RS-DDH gives orthorhombic Br<sub>3</sub>K<sub>2</sub>Tl [Immm, no. 71] a theoretical band gap of 5.51 eV.
HSE06+D3(BJ) gives Hf4Pt4BiSb3 [Fmm2] a theoretical band gap of 0.00 eV.
HISS predicts that SrCaPt6Ga4 [P6/mmm] has a theoretical band gap of 0.00 eV.
DFT-HSE06 predicts that CaCu3InS4 [Ama2] has a theoretical band gap of 1.78 eV.
DFT (LDA) predicts that trigonal Bi<sub>2</sub>S<sub>3</sub> [P31c, no. 159] (biaxially strained by +1.6% in the (0001) plane) has a theoretical band gap of 0.93 eV. In experiments on unstrained Bi2S3 (orthorhombic, Pnma), the band gap is 1.3 eV.
HSE12s gives trigonal Al<sub>3</sub>AsInSb<sub>3</sub> [P3m1, no. 156] (using the GaAl<sub>3</sub>AsSb<sub>3</sub> cell parameters) a theoretical band gap of 1.12 eV.
TASK predicts that macedonite (O<sub>3</sub>PbTi) (strained +2.25% in shear between [110] and [001]) has a theoretical band gap of 2.84 eV.
PBEsol+SOC gives Zr2AlB [R-3m] a theoretical band gap of 0.00 eV.
DFT-HSE06 gives Zr2Ta3Cr [R-3m] (+2.4% uniaxial strain along [1-100], other dimensions held) a theoretical band gap of 0.00 eV.
DFT-r2SCAN predicts that trigonal Cd<sub>2</sub>Hg<sub>2</sub>STe<sub>3</sub> [P3m1, no. 156] (biaxially strained by -1% in the (0001) plane) has a theoretical band gap of 0.00 eV.
DFT-r2SCAN predicts that hexagonal Ni<sub>5</sub>Si [P-62m, no. 189] has a theoretical band gap of 0.00 eV.
DFT-HSE06 predicts that CdCuO2 [I-42d] has a theoretical band gap of 0.00 eV.
DFT-HSE06 gives rhombohedral LiRuSe<sub>3</sub> [R-3, no. 148] a theoretical band gap of 0.00 eV.
DFT-HSE06 gives anti-CdI2-type CTa<sub>2</sub> (strained +3.38% in shear between [1-100] and [0001]) a theoretical band gap of 0.00 eV. In experiments on unstrained CTa2 (P-3m1), the band gap is 0 eV (a metal, no gap).
DFT-HSE06 gives MgCd3Se3Te [Pmm2] (-0.5% biaxial strain in the (001) plane) a theoretical band gap of 0.00 eV.
optB88-vdW predicts that orthorhombic GaIr [Pnma, no. 62] has a theoretical band gap of 0.00 eV.